Calculated properties

orthorhombic PtRu2GaAl2 in No. 65, at 5 GPa | r2SCAN | DOS at EF 0.197 states/eV per atom
trigonal HfZr2CN2 in No. 156, at 2 GPa | LDA | DOS at EF 0.316 states/eV per atom
orthorhombic Ti2S3O in No. 38, -1.6% uniaxial strain along [010] | PBEsol | DOS at EF 0.071 states/eV per atom | E_strained − E_unstrained 2.768 meV per atom | uniaxial stress σ (positive in tension) -3.344 GPa
TiS2 in Fm-3m, at 4 GPa | PW91 | DOS at EF 1.179 states/eV per atom | avg. Fermi velocity vF 2.312 10⁵ m/s